Q: What does RPA@r2SCAN give for A15 V3Ir (space group Pm-3n)?
A: The E_f is -0.52 eV atom⁻¹.

Q: What does hybrid DFT (HSE06) give for monoclinic Ga2Al4N3As3 (space group Cm)?
A: The E_f is -0.53 eV atom⁻¹.

Q: What does r2SCAN+rVV10 give for cubic Na2InPb (space group F-43m)?
A: The E_f is -0.18 eV atom⁻¹.

Task: estimate the LAK result for orthorhombic ordered Cd0.25Hg0.75S0.5Te0.5 (space group Amm2) (remark: doubtful: it includes the strain energy of another functional's geometry).
Answer: E_f -0.18 eV atom⁻¹

Task: estimate the hybrid DFT (HSE06) result for Rb3PTe4 (space group I-43m) (remark: doubtful: it includes the strain energy of another functional's geometry).
Answer: E_f -0.70 eV atom⁻¹

Q: What does PET-OMat-S (machine-learned potential) give for tetragonal Mo3Cr5 (space group P4/mmm)?
A: The E_f is 0.07 eV atom⁻¹.

Q: What does DFT (r2SCAN) give for orthorhombic TiAg2 (space group Cmcm) (remark: not the ground state)?
A: The E_f is 0.03 eV atom⁻¹.

Task: estimate the r2SCAN+rVV10 result for monoclinic zinc tungstate (ZnWO4) (space group C2/c).
Answer: E_f -2.12 eV atom⁻¹
In the lab, ZnWO4 (P2/c) shows a formation enthalpy of -293 kcal/mol (298 K).

Q: What does RPA@r2SCAN give for RuAl2 (space group Fm-3m)?
A: The E_f is -0.30 eV atom⁻¹.

Task: estimate the SevenNet-l3i5 (machine-learned potential) result for cubic Ag3PSe4 (space group P-43m).
Answer: E_f -0.09 eV atom⁻¹

Task: estimate the DFT-PBEsol result for orthorhombic BaSrCuSb2 (space group Cmc21).
Answer: E_f -0.71 eV atom⁻¹

Q: What does PET-MAD-S 1.6 (machine-learned potential) give for orthorhombic PtGeSe (space group Pca21)?
A: The E_f is -0.62 eV atom⁻¹.

Task: estimate the rVV10 result for Sn3SSe5 (space group R3).
Answer: E_f -0.33 eV atom⁻¹

Task: estimate the SevenNet-0 (machine-learned potential) result for hafnium tin carbide MAX phase.
Answer: E_f -0.82 eV atom⁻¹

Q: What does WC give for triclinic ordered Ta0.75Nb0.25NO (space group P1)?
A: The E_f is -2.25 eV atom⁻¹.

Q: What does DFT (LDA) give for tetragonal Mg6AgSn (space group P4/mmm)?
A: The E_f is -0.09 eV atom⁻¹.